PBEsol run on rhombohedral Pb2TeS (R-3m) finished: cell parameter a = 4.363 angstrom, unit-cell parameter c = 21.34 angstrom, calculated density = 8.128 g/cc, average nearest-neighbor distance ⟨dNN⟩ = 3.033 angstrom
PBEsol run on AuAg3 (Pmmn) finished: cell parameter a = 2.845 angstrom, lattice parameter b = 9.431 angstrom, unit-cell parameter c = 4.983 angstrom, calculated density = 12.93 g/cc, average nearest-neighbor distance ⟨dNN⟩ = 2.845 angstrom, shortest bond length from Ag to its first coordination sphere = 2.845 angstrom
PBE0@PBE run on monoclinic Ge2SiN4 (P21/m) finished: theoretical energy band gap = 4.85 eV
r2SCAN run on tetragonal AuLiSb (P4/nmm), (100) biaxial strain, ε∥ = -3%, ε⊥ = 0 finished: D(E) averaged from about 0.2 eV below to about 0.2 eV above EF = 0.447 states/eV per atom, strain-induced change in total energy = 13.96 meV/atom, average in-plane stress (σxx + σyy)/2 (tensile > 0) = -3.356 GPa
optB88-vdW run on ZrSeTe, two-dimensional (2D) nanosheet (remark: doubtful) finished: electron work function = 4.53 eV
LAK run on orthorhombic Al2B4N3Sb3 (Amm2) (remark: doubtful: it includes the strain energy of another functional's geometry) finished: heat of formation = 0.39 eV atom⁻¹
LDA run on tetragonal TaScBa2O6 (P4/mmm) (remark: doubtful) finished: average electron effective mass = 0.40 m_0
optB88-vdW run on rhombohedral InBN2 (R3m) finished: theoretical direct band gap = 0.817 eV
PBE run on Ag5Pb2O6 (P-31m), -0.5% biaxial strain in the (11-20) plane finished: D(E) averaged from about 0.4 eV below to about 0.4 eV above EF = 0.115 states/eV per atom, strain-induced change in total energy = 0.369 meV/atom, average in-plane stress (σxx + σyy)/2 (tensile > 0) = -0.641 GPa
MACE-MPA-0 (machine-learned potential) run on MoWTe4, two-dimensional (2D) nanosheet, uniaxial ε = -2% along the shortest lattice translation finished: strain-induced change in total energy = 2.738 meV/atom, in-plane uniaxial stress (+ tensile, − compressive) = -1.216 N/m
WC run on monoclinic La4B2N5 (C2/m) finished: D(E) averaged from about 0.4 eV below to about 0.4 eV above EF = 0.143 states/eV per atom
LDA run on cubic Fe (Im-3m) finished: cell parameter a = 2.751 angstrom, calculated density = 8.905 g/cc, average nearest-neighbor distance ⟨dNN⟩ = 2.383 angstrom, shortest bond length from Fe to its first coordination sphere = 2.383 angstrom, first-shell Fe bond distance (max.) = 2.383 angstrom [experimental value: a = 2.87 Å (298 K), density = 7.86 g/cm³ (α (bcc))]
PBE run on orthorhombic Al3Ru2Ti3 (Pmm2), uniaxial [100] strain of +1.6%, laterally clamped finished: average nearest-neighbor distance ⟨dNN⟩ = 2.638 angstrom, shortest bond length from Al to its first coordination sphere = 2.561 angstrom, first-shell Al bond distance (max.) = 3.227 angstrom
PBE run on rhombohedral Na2ClBr (R-3m), +1% (10-10) biaxial strain (remark: without LO-TO splitting) finished: highest optical phonon frequency at Γ = 195 cm^-1
PBE+D3(BJ) run on trigonal Sb2TeSe (P3m1) finished: heat of formation = -0.17 eV atom⁻¹
PBE run on CrGeTe2 (Pnnm) finished: theoretical energy band gap = 0.00 eV